Q: What does r2SCAN meta-GGA give for a Br atom occupying a P lattice site in zinc-blende aluminum phosphide?
A: The nearest-neighbour Br–Al distance, charge state 0 is 2.62 Å and the off-center distance of the Br dopant, charge state 0 is 0.03 Å.